* P6_3mc GaN with a substitutional Si_Ga concentration of 9.2×10²⁰ cm⁻³ (2.08% of Ga sites), periodic dopant array, charge state q = 0, cell fixed to the undoped r2SCAN lattice, local symmetry 3m: r²SCAN (remark: not checked against measurements) ⟨dNN⟩ around Si 1.780 Å, min. NN distance of Si 1.778 Å, longest bond length around Si 1.784 Å, off-site displacement of the silicon atom 0.00 Å, average bond length of the replaced host atom before doping 1.948 Å